Simulation summary

| formula | symmetry | system | theory | remark | result |
|---|---|---|---|---|---|
| AgZnPS₂O₂ | C2 | - | LAK | - | cell volume per atom 18 Å3/atom |
| Co₂Al₃ intermetallic | P3̄m1 | biaxially strained by +2% in the (112̄0) plane | HSEsol | - | D(E) averaged from about 0.2 eV below to about 0.2 eV above EF 0.527 states/eV per atom |
| Si₇Ge₂Sn₅ | R3m | P = 4 GPa | r²SCAN | - | calculated bandgap 0.2 eV |
| CaPb₃ intermetallic | Pm3̄m | biaxially strained by -3% in the (001) plane | GGA-PBEsol | - | lowest zone-center optical phonon frequency (negative if imaginary) 40.19 cm^-1 |
| Ti₂CoCu intermetallic | I4/mmm | - | r²SCAN | doubtful | K0 136 GPa |
| Ge₂Si₅C₅Sn₂ | R3m | - | MACE-MPA-0 (machine-learned potential) | - | cell volume per atom 15 Å3/atom |
| Co4IrRhSi2 | P-4m2 | - | PET-OMat-S (machine-learned potential) | without LO-TO splitting | highest optical phonon frequency at Γ 305 cm^-1 |
| SrLa₂Se₂F₄ | I4/mmm | - | HSEsol | - | calculated min. direct gap 2.092 eV |
| Hf₂Ti₂Cr₃N₇ (hafnium titanium chromium nitride) | R3m | - | GGA-PBEsol | - | enthalpy of formation -1.4 eV/atom |
| TaAg₈ intermetallic | I4/mmm | - | GGA-PBEsol | - | a-axis length 8.825 Å; c lattice constant 3.878 Å; ρ 11.48 g/cm³; nearest-neighbor distance averaged over all atoms 2.829 Å; shortest Ag nearest-neighbour distance 2.823 Å; maximum distance from Ag to its first-shell neighbors 2.969 Å |
| In₄Al₂P₃Sb₂As | R3 | ε_biax = -2.25% in the (101̄0) plane, all other strains zero | GW (G₀W₀@r²SCAN) | - | calculated bandgap 0.6 eV |
| IrCo₄Pt₂ intermetallic | R3m | - | BEEF-vdW | - | calculated bandgap 0.0 eV |